1. diamond cubic Si [Fd3̄m, #227], Nᵢ-Sb(Si) associate, charge +1, Cs symmetry, local vibrational mode: the 2nd highest of 2: r2SCAN fraction of the mode's kinetic energy localized on the defect's N atom 0.73, fractional contribution to the mode kinetic energy from a Si neighbour 1.73 Å away from the N of the defect 0.17, fractional contribution to the mode kinetic energy from a Si neighbour 1.74 Å away from the N of the defect 0.09, displacement angle θ relative to ⟨100⟩ (defect N) 25 deg
2. wurtzite GaN, Nᵢ-Hᵢ associate, charge +1, C1 symmetry, local vibrational mode: the highest of 7, mainly a stretch of N-H: r2SCAN fraction of the mode's kinetic energy localized on the defect's H atom 0.94, fraction of the mode's kinetic energy localized on the defect's N atom 0.06, tilt of the defect H atom's oscillation direction away from the c-axis 84 deg
3. quartz (SiO₂) [P3₂21, #154], Hᵢ-C(Si) associate, charge -1, C1 symmetry, local vibrational mode: the 5th highest of 6, mainly a stretch of O-C, in a phonon gap: r2SCAN fractional contribution to the kinetic energy of the mode from one oxygen atom located 1.41 Å from the defect carbon 0.37, fraction of the mode's kinetic energy localized on the defect's C atom 0.29, proportion of the vibrational mode's kinetic energy carried by an O neighbour 1.40 Å away from the C of the defect (greater share of 2 such neighbours) 0.04, proportion of the vibrational mode's kinetic energy carried by an O neighbour 1.40 Å away from the C of the defect (lesser share of 2 such neighbours) 0.04, tilt of the defect C atom's oscillation direction away from the c-axis 45 deg